Calculations on MoWTa (100) (Fmm2, No. 42) (4.7 Å slab) with EAM (force field) yield a surface energy of 2.62 J/m^2.
Calculations on the (010) surface of Pb5SSe2Te2 (R3m) (6.6 Å film) with DFT-PBEsol yield an average nearest-neighbour interatomic distance of 2.798 Å, a distance between the top and bottom atomic planes of the slab of 4.622 Å and a minimum interatomic distance of 2.530 Å.
Calculations on a neutral P vacancy in ordered In0.5Al0.5P0.5Sb0.5 (R3m, No. 160) (relative to the pure elements, supercell of 28 atoms) with DFT (LDA) (remark: doubtful: it includes the strain energy of another functional's geometry) yield a defect formation enthalpy ΔHf of 3.02 eV.
Calculations on a neutral O vacancy (next to 6 Mg) in MgZnO2 (R-3m) (32-atom cell, from the pure elements) with DFT (LDA) (remark: doubtful: it includes the strain energy of another functional's geometry) yield a defect formation enthalpy ΔHf of 7.49 eV.
Calculations on a neutral O vacancy in cadmium hafnate (R3c, No. 161) (relative to the pure elements, supercell of 70 atoms) with DFT-r2SCAN (remark: doubtful: it includes the strain energy of another functional's geometry) yield a defect formation enthalpy ΔHf of 5.10 eV.
Calculations on the (100) surface of MoSi2-type Hf2Cu (I4/mmm) (7.8 Å film) with DFT-PBEsol yield a D(E) averaged from about 0.2 eV below to about 0.2 eV above EF of 1.033 states/eV per atom.
With r²SCAN+D3(BJ)-ATM, we obtain for a W atom occupying a Nb lattice site in ordered KTa0.5Nb0.5O3 (P4/mmm, No. 123) (1-in-4 replacement) (remark: doubtful) a total spin magnetic moment of the cell of 0.260 Bohr magnetons and a maximum site-projected spin moment of 0.039 Bohr magnetons.
Calculations on phenacite-type germanium(IV) nitride with DFT-r2SCAN yield a mean atomic volume of 12.4 Å^3/atom.
With DFT-PBE, we obtain for neutral O in an interstitial position in ZnHg2Te3 (C2, No. 5) (relative to the pure elements, supercell of 24 atoms) a defect formation enthalpy ΔHf of -0.94 eV.
Calculations on ZrHfCN (11-20) (R3m, No. 160) (6.5 Å slab) with DFT-PBEsol yield a D(E) averaged from about 0.2 eV below to about 0.2 eV above EF of 0.484 states/eV per atom.
With DFT-PBEsol, we obtain for NbLi4KO5 (P-1, No. 2) a mean atomic volume of 10.8 Å^3/atom.
Calculations on a Cd atom occupying a Li lattice site in Ag2Li (P-3m1, No. 164) (1-in-9 replacement) with revTPSS yield a D(E) averaged from about 0.4 eV below to about 0.4 eV above EF of 0.268 states/eV per atom.
With DFT-r2SCAN, we obtain for the neutral vacancy in α-tin (Fd-3m, No. 227) (relative to the pure elements, supercell of 32 atoms) (remark: doubtful) a defect formation enthalpy ΔHf of 2.41 eV. In experiments on Sn (I41/amd), the vacancy formation energy is 0.5 eV (average of experimental values).
With DFT (LDA), we obtain for lanthanum yttrium oxide (11-20) (P-3m1, No. 164) (3.8 Å slab) a surface energy of 1.19 J/m^2.
With DFT-PBEsol, we obtain for Si3CGe2 (11-20) (P3m1, No. 156) (5.4 Å slab) a D(E) averaged from about 0.2 eV below to about 0.2 eV above EF of 0.402 states/eV per atom.
Calculations on Bi substituting for Ti in TiSiO4 (C2) (1 in 6) with DFT-PBEsol yield a mean dopant–neighbour distance over the 4 closest atoms of 2.105 Å and a relative change in volume per atom of -3.332 %.
Calculations on a nanosheet of Sb2SSeTe with DFT-HSE06 (remark: doubtful) yield an ionization potential of 6.16 eV.
With DFT (LDA), we obtain for a neutral W vacancy in 2H-tungsten diselenide (calculated in a cell of 24 atoms) (remark: doubtful: the moment doesn't fit the electron count, so bands are partly filled on this k-mesh) a total spin magnetic moment of the cell of 0.523 Bohr magnetons and a maximum site-projected spin moment of 0.061 Bohr magnetons.
Calculations on Si3GeO8 (P3m1) with DFT-PBEsol yield a mass density of 2.149 g/cc, an average nearest-neighbour interatomic distance of 1.626 Å, a cell parameter a of 5.373 Å, a lattice parameter c of 8.802 Å, an average distance between Si and its 4 nearest neighbours of 1.623 Å and an average distance between Ge and its 4 nearest neighbours of 1.722 Å.
With DFT-r2SCAN, we obtain for a Co atom occupying an Os lattice site in Os2ThSi2 (I4/mmm, No. 139) (1-in-10 replacement) a cell parameter a of 4.199 Å, a lattice parameter c of 9.781 Å, a mean dopant–neighbour distance over the 4 closest atoms of 2.356 Å and a relative change in volume per atom of -0.982 %.
Calculations on InBP2 (11-20) (R3m, No. 160) (3.6 Å slab) with DFT-PBEsol yield an ionization potential of 5.40 eV.
Calculations on a neutral S interstitial in HfSSe (P-6m2, No. 187) (calculated in a cell of 24 atoms) with rev-vdW-DF2 yield a D(E) averaged from about 0.4 eV below to about 0.4 eV above EF of 0.167 states/eV per atom.
Calculations on TiSiN2O (010) (Cc, No. 9) (5.8 Å slab) with DFT-r2SCAN yield a calculated E_gap of 2.32 eV.
With DFT-r2SCAN, we obtain for a neutral Hf vacancy in HfSiC2 (P63mc, No. 186) (relative to the pure elements, supercell of 32 atoms) (remark: doubtful: it includes the strain energy of another functional's geometry) a defect formation enthalpy ΔHf of 8.01 eV.